According to r²SCAN, harmonic, Lu2InH2 (I4/mmm) (element: In) has a 1D u_rms(In) at 298 K (r2SCAN) of 0.091 Å.